At the HSE level, interstitial H next to interstitial H in α-quartz SiO2 in P3221 (net spin 1 μB at charge -1 and 0 μB at charge -2) (remark: one charge is never the lowest (negative U); the pair isn't bound at some charges) shows a mass-weighted displacement ΔQ between the charge states (-1/-2) of 4.85 amu^½ Å and a largest displacement of an atom between the charge states (-1/-2) of 0.83 Å.
At the r²SCAN level, a Zn-vacancy complex in Si (N↑ − N↓ equivalent to 1 μB at q = -1 and 2 μB at q = -2, higher-lying local minimum at q = -2) (remark: it has rearranged away from the named sites; the spin is unsure; one charge would lose its carrier to a band) shows a mass-weighted displacement ΔQ between the charge states (-1/-2) of 0.48 amu^½ Å and a largest displacement of an atom between the charge states (-1/-2) of 0.02 Å.
At the r²SCAN level, a Hf vacancy defect in monoclinic HfO<sub>2</sub> (N↑ − N↓ equivalent to 0 μB at q = -2 and 1 μB at q = -3, higher-lying local minimum at q = -2) (remark: one charge is never the lowest (negative U)) shows a mass-weighted displacement ΔQ between the charge states (-2/-3) of 6.38 amu^½ Å and a largest displacement of an atom between the charge states (-2/-3) of 0.90 Å.
At the HISS level, O-site Br in alpha-Al<sub>2</sub>O<sub>3</sub> in R-3c (N↑ − N↓ equivalent to 1 μB at q = +2 and 0 μB at q = +1, higher-lying local minimum at q = +1) (remark: one charge is never the lowest (negative U)) shows a mass-weighted displacement ΔQ between the charge states (+2/+1) of 1.96 amu^½ Å and a largest displacement of an atom between the charge states (+2/+1) of 0.20 Å.
According to r²SCAN, O-site As in β-Ga<sub>2</sub>O<sub>3</sub> in C2/m (O site with 3 Ga ligands, mean bond length 1.91 Å, net spin moment 0 μB when the charge is +3 and 1 μB when it is +2, metastable geometry at charge +3) (remark: it has rearranged away from the named sites; one charge is never the lowest (negative U)) has a mass-weighted displacement ΔQ between the charge states (+3/+2) of 4.94 amu^½ Å and a largest displacement of an atom between the charge states (+3/+2) of 0.42 Å.
According to HSE, interstitial C in 4H-CSi in P6<sub>3</sub>mc (N↑ − N↓ equivalent to 2 μB at q = 0 and 1 μB at q = -1, higher-lying local minimum at q = -1) (remark: the spin is unsure) has a mass-weighted displacement ΔQ between the charge states (0/-1) of 0.67 amu^½ Å and a largest displacement of an atom between the charge states (0/-1) of 0.07 Å.
According to HISS, interstitial Si in zinc-blende GeSi (ordered alloy, total magnetic moment 1 μB for q = +1 and 0 μB for q = 0) (remark: one charge is never the lowest (negative U)) has a mass-weighted displacement ΔQ between the charge states (+1/0) of 4.94 amu^½ Å and a largest displacement of an atom between the charge states (+1/0) of 0.63 Å.
According to HSE, near-interfacial O_i defect in an a-HfO<sub>2</sub>/a-In<sub>3</sub>GaZn<sub>2</sub>O<sub>8</sub> stack (1.0 Å into the amorphous HfO2 from interface 1, bonded to 1 In + 2 O at charge +2, bonded to 1 Hf + 1 In + 1 Zn at charge -2) (remark: one site in one model; the glass itself may hold the carrier; this method missed its lab check; includes rebonding) has a mass-weighted displacement ΔQ between the charge states (0/-2) of 14.7 amu^½ Å.